First-principles data

We ran transition-state theory on ωB97M-V//r²SCAN+rVV10 on the reaction O-H* + SiMe3(OEt) → O-SiMe2(OEt)* + CH4 (first ligand exchange) on α-cristobalite SiO2(101) with 4.9 single silanols per nm² (1.63 nm² cell) (remark: r2SCAN+rVV10 missed its lab check on barriers) and found that its log₁₀ of the first-order rate constant for reaction from the adsorbed state, in s⁻¹, at 100 °C is -15.2, its log₁₀ of the first-order rate constant for reaction from the adsorbed state, in s⁻¹, at 200 °C is -9.5, its log₁₀ of the first-order rate constant for reaction from the adsorbed state, in s⁻¹, at 300 °C is -5.8 and its log₁₀ of the first-order rate constant for reaction from the adsorbed state, in s⁻¹, at 400 °C is -3.2. When the reaction Si2H6(g) + H* → SiH3* + SiH4(g) (exchange with a surface group; the molecule's Si atom gives one of its own H atoms to the leaving group, and takes the surface's) at a surface Si atom on H-covered Si(001)-2×1, strained by +3.0% in its plane (2.51 nm² cell) is calculated with transition-state theory on r²SCAN+rVV10 (remark: not checked against measurements), the log₁₀ of the first-order rate constant for reaction from the adsorbed state, in s⁻¹, at 800 °C is 4.1 and the log₁₀ of the first-order rate constant for reaction from the adsorbed state, in s⁻¹, at 1000 °C is 5.5. We ran transition-state theory on rev-vdW-DF2//r²SCAN+rVV10 on the reaction Si2H6(g) → SiH3* + SiH3* (dissociative adsorption; the two halves go to the two atoms of one dimer) at whichever two nearby dimer atoms give the lowest path (bare Ge and bare Ge) on silicon (001) with a three-layer germanium overlayer and a clean (2×1) surface (2.36 nm² supercell) (remark: r2SCAN+rVV10 missed its lab check on barriers) and found that its log₁₀ of the first-order rate constant for reaction from the adsorbed state, in s⁻¹, at 800 °C is 7.3 and its log₁₀ of the first-order rate constant for reaction from the adsorbed state, in s⁻¹, at 1000 °C is 8.1.